Sc2AlGa3N6 (P2/m), on the lattice of Sc2AlIn3N6 by r2SCAN (remark: doubtful: a control may not isolate what it is meant to, or may not be quite as described) -> theoretical smallest direct gap 1.091 eV
Hf2ZrSiO8 (I-4m2, tetragonal) by HSEsol -> theoretical smallest direct gap 5.778 eV
Ga6TeSe2S3, atomically thin sheet by HSE06@PBE -> theoretical smallest direct gap 2.721 eV
TiGeC2 (P63mc, hexagonal) by TASK -> theoretical smallest direct gap 1.973 eV
K2PbSnI6 (P4/mmm, tetragonal) by PBE -> theoretical smallest direct gap 0.821 eV
InGaPAs (R3m, rhombohedral), +1% biaxial strain in the (0001) plane by GLLB-SC -> theoretical smallest direct gap 0.544 eV
Pb6SSe5 (C2/m) by HSEsol -> theoretical smallest direct gap 0.820 eV
In6WO12 (R-3, rhombohedral), +4.5% biaxial strain in the (0001) plane by HSE06 -> theoretical smallest direct gap 3.484 eV
SrCaSn (Pnma) by HSE06@PBE -> theoretical smallest direct gap 0.662 eV
ordered In0.5Al1.5O3 (Cm, monoclinic) by PBE0@PBE -> theoretical smallest direct gap 4.990 eV
In4N3Cl3 (Cm, monoclinic) by HSE06@PBE (remark: doubtful: the step to a band edge, which was taken from another method's bands, may not hold here) -> theoretical smallest direct gap 0.571 eV
AlBN2 (P-6m2, hexagonal), at 4.5 GPa by GW (G0W0@PBE) -> theoretical smallest direct gap 3.164 eV